Computed values

## TiN(111) covered by a complete O layer continuing the N sublattice, with H on one third of the O atoms, reaction O-H* + MoCl5 → O-MoCl4* + HCl at a full inhibitor layer of trimethoxy(propyl)silane (bound by Si(nPr)(OMe)3 + H* → SiC5H13O2* + CH4O; 1.8 per nm²), 1.62 nm² cell, gas at 10 Pa
transition-state theory on r2SCAN+rVV10 results
remark: not checked against measurements; each molecule is taken to wait as the bound ion; from a constrained structure, not a true saddle; with estimated vibrations
log10 of the reverse rate constant in s⁻¹ (400 °C): 13.1
log10 of the reaction probability per collision (400 °C): 0.0

## a-HfO₂ (6.7 OH/nm²), reaction O-H* + Hf(NEtMe)4 → O-Hf(NEtMe)3* + HNEtMe (Hf(NEtMe)4 = tetrakis(ethylmethylamido)hafnium) at a full inhibitor layer of trimethoxy(propyl)silane (bound by Si(nPr)(OMe)3 + H* → SiC5H13O2* + CH4O; 2.5 per nm²), less one molecule per cell,, 1.19 nm² cell, gas at 10 Pa
transition-state theory on HSE06-D3(BJ)//r2SCAN+rVV10 results
remark: not checked against measurements; one patch of a glass that a learned potential made; with estimated vibrations
log10 of the reverse rate constant in s⁻¹ (250 °C): 2.7
log10 of the reaction probability per collision (250 °C): -14.2

## amorphous Si₃N₄ film surface with NH₂ and NH site densities of 4.3 and 4.3 nm⁻², respectively, reaction N-H* + Hf(OiPr)4 → N-Hf(OiPr)3* + iPrOH (Hf(OiPr)4 = tetraisopropoxohafnium) at a full inhibitor layer of acetic acid (bound by AcOH + NH2* → C2H3O2* + NH3; 4.3 per nm²), 1.16 nm² cell, gas at 10 Pa
transition-state theory on rev-vdW-DF2//r2SCAN+rVV10 results
remark: not checked against measurements; its edge-sharing tetrahedra may be unusually reactive; one patch of a glass that a learned potential made; the slab has a lower form; with estimated vibrations
log10 of the reverse rate constant in s⁻¹ (250 °C): 9.3
log10 of the reaction probability per collision (250 °C): -19.3

## bare W(110) surface, reaction [C4H3N]H* + MoCl5 → [C4H3N]MoCl4* + HCl at a full inhibitor layer of pyrrole (bound by pyrrole → C4H4N* + ½ H2; 4.7 per nm²), 1.48 nm² cell, gas at 10 Pa
transition-state theory on r2SCAN+rVV10 results
remark: not checked against measurements; each molecule is taken to wait as the bound ion; from a constrained structure, not a true saddle; with estimated vibrations
log10 of the reverse rate constant in s⁻¹ (400 °C): 10.3
log10 of the reaction probability per collision (400 °C): 0.0

## hydroxylated monoclinic ZrO₂(1̄11) facet bearing 4.5 bridging OH groups per square nanometer, reaction MoCl5 → MoCl4* + Cl* at a full inhibitor layer of trimethoxy(propyl)silane (bound by Si(nPr)(OMe)3 + H* → SiC5H13O2* + CH4O; 2.3 per nm²), 1.33 nm² cell, gas at 10 Pa
transition-state theory on HSE06-D3(BJ)//r2SCAN+rVV10 results
remark: not checked against measurements; a higher saddle may lie on the way; a surface atom is drawn up, over an unknown barrier; from a constrained structure, not a true saddle; other bonds change too; with estimated vibrations
log10 of the reverse rate constant in s⁻¹ (400 °C): -4.4

## bare Ru(0001) surface, reaction RuCp2 → C10H9Ru* + H* (by C-H scission; RuCp2 = bis(cyclopentadienyl)ruthenium) at a full inhibitor layer of ethanol (bound by EtOH → C2H5O* + ½ H2; 5.7 per nm²), 1.57 nm² cell, gas at 10 Pa
transition-state theory on rev-vdW-DF2//r2SCAN+rVV10 results
remark: not checked against measurements; an unconfirmed saddle; the inhibitors move aside, over an unknown barrier; with estimated vibrations
log10 of the reverse rate constant in s⁻¹ (250 °C): 8.0
log10 of the reaction probability per collision (250 °C): -12.0

## bare Mo(110) surface, reaction Ru(tmm)(CO)3 → C7H5O3Ru* + H* (by C-H scission; Ru(tmm)(CO)3 = tricarbonyl(trimethylenemethane)ruthenium) at a full inhibitor layer of acetic acid (bound by AcOH → C2H3O* + O* + ½ H2; 3.9 per nm²), less one molecule per cell,, 1.54 nm² cell, gas at 10 Pa
transition-state theory on optB88-vdW//r2SCAN+rVV10 results
remark: not checked against measurements; no path to this product was searched; with estimated vibrations
log10 of the reverse rate constant in s⁻¹ (250 °C): 4.4

## bare Cu(111) surface, reaction HfCp(NMe2)3 → C11H22HfN3* + H* (by C-H scission; HfCp(NMe2)3 = (cyclopentadienyl)tris(dimethylamido)hafnium) at a full inhibitor layer of pyrrole (bound by pyrrole → C4H4N* + ½ H2; 4.0 per nm²), less one molecule per cell,, 1.48 nm² cell, gas at 10 Pa
transition-state theory on optB88-vdW//r2SCAN+rVV10 results
remark: not checked against measurements; a product has no bond to the surface, and might desorb; with estimated vibrations
log10 of the reverse rate constant in s⁻¹ (250 °C): 10.4

## a-SiO₂ (4.1 OH/nm²), reaction [C4H9O3P]H* + HfCl4 → [C4H9O3P]HfCl3* + HCl at a full inhibitor layer of butylphosphonic acid (bound by BuPO3H2 + OH* → PC4H10O3* + H2O; 3.4 per nm²), 1.45 nm² cell, gas at 10 Pa
transition-state theory on rev-vdW-DF2//r2SCAN+rVV10 results
remark: not checked against measurements; a chelated product may be lower; an unconfirmed saddle; one patch of a glass that a learned potential made; the slab has a lower form; with estimated vibrations
log10 of the reverse rate constant in s⁻¹ (250 °C): 12.0

## amorphous Al2O3 with 7.2 OH per nm², reaction O-H* + Hf(NMe2)4 → O-Hf(NMe2)3* + HNMe2 (Hf(NMe2)4 = tetrakis(dimethylamido)hafnium) at a full inhibitor layer of bis(dimethylamino)dimethylsilane (bound by SiMe2(NMe2)2 + H* → SiC4H12N* + C2H7N; 1.8 per nm²), less one molecule per cell,, 1.11 nm² cell, gas at 10 Pa
transition-state theory on optB88-vdW//r2SCAN+rVV10 results
remark: not checked against measurements; one patch of a glass that a learned potential made; other bonds change too; the slab has a lower form; with estimated vibrations
log10 of the reverse rate constant in s⁻¹ (250 °C): -3.9
Arrhenius activation energy of desorption of the gaseous product (250 °C): 1.60 eV
log10 of the rate constant of desorption of the gaseous product in s⁻¹ (250 °C): 1.4

## a-MoO₃ with 4.1 OH/nm² (Mo native oxide model), reaction [C4H9O3P]H* + HfCl4 → [C4H9O3P]HfCl3* + HCl at a full inhibitor layer of butylphosphonic acid (bound by BuPO3H2 + OH* → PC4H10O3* + H2O; 3.4 per nm²), 1.46 nm² cell, gas at 10 Pa
transition-state theory on ωB97M-V//r2SCAN+rVV10 results
remark: not checked against measurements; a chelated product may be lower; from a constrained structure, not a true saddle; one patch of a glass that a learned potential made; with estimated vibrations
log10 of the reverse rate constant in s⁻¹ (250 °C): 9.1